Calculated properties

We ran AM05 on LaYAsSb(11-20) (space group No. 160) (film thickness 10.8 Å) and found that its WF is 3.34 eV.

When a neutral Sn vacancy in Pd4NiCuSn2 (space group Pmmm) (32-atom cell) is calculated with r2SCAN (remark: doubtful: the average over energy may be far from the value at the Fermi level itself, and can even change the other way), the DOS near E<sub>F</sub> (about ±0.4 eV) is 0.409 states/eV per atom.

When Ni-site Cu (CuNi) in Zr-Ni-Ag compound Zr<sub>2</sub>Ni<sub>2</sub>Ag (space group No. 127) (sublattice concentration 1/12) is calculated with r2SCAN-L (remark: doubtful: it includes the strain energy of another functional's geometry), the ΔE<sub>sub</sub> is 0.54 eV.

We ran r2SCAN on Bi substituting for Pb (next to 5 S and 1 Se) in Pb7SnS6Se2 (space group P-1) (1 in 14) and found that its ΔE<sub>sub</sub> is 1.20 eV.

We ran PBEsol on a (110)-oriented surface of Mn-Co-Ga compound MnCo<sub>2</sub>Ga<sub>8</sub> (space group No. 65) (film thickness 12.8 Å) and found that its DOS near E<sub>F</sub> (about ±0.2 eV) is 0.605 states/eV per atom, its spin polarization around the Fermi energy is -19.91 % and its maximum atom-resolved spin moment is 1.620 Bohr magnetons.

When a neutral Pt vacancy in SrYPt2Ga2 (space group C2/m) (24-atom cell) is calculated with r2SCAN, the DOS near E<sub>F</sub> (about ±0.4 eV) is 0.588 states/eV per atom.

When As-site Sb (SbAs) in ordered InP<sub>0.5</sub>As<sub>0.5</sub> (space group No. 123) (sublattice concentration 1/8) is calculated with r2SCAN, the length of lattice vector a is 3.972 Å, the length of lattice vector c is 5.629 Å, the mean distance between the dopant and its 6 nearest neighbours is 2.911 Å and the per-atom volume change ΔV/V<sub>0</sub> is 1.732 %.

When neutral Ti on the In site (TiIn) in Ti-In compound Ti<sub>3</sub>In (space group No. 221) (32 atoms per supercell) is calculated with MS-B86bl, the DOS near E<sub>F</sub> (about ±0.4 eV) is 1.285 states/eV per atom.